rVV10 gives Ti<sub>3</sub>Te<sub>2</sub> (I4/mmm, no. 139) a volume of 22.6 Å³ per atom.
DFT (PBEsol) gives a (001)-oriented Sc<sub>6</sub>Ru<sub>5</sub>Co surface (Immm, no. 71) (6.7 Å film) a density of states within about 0.2 eV of the Fermi level of 1.177 states/eV per atom.
DFT (PBEsol) predicts that a Sn atom occupying an Al lattice site (SnAl) (7-fold site) in Mg<sub>3</sub>Ag<sub>2</sub>Al<sub>7</sub> (R-3m, no. 166) (1 in 28) (remark: doubtful) has a density of states within about 0.4 eV of the Fermi level of 0.341 states/eV per atom.
r2SCAN meta-GGA predicts that a (001)-oriented La<sub>5</sub>Ga<sub>2</sub> surface (C2/c, no. 15) (8.7 Å film) has a density of states within about 0.2 eV of the Fermi level of 1.139 states/eV per atom.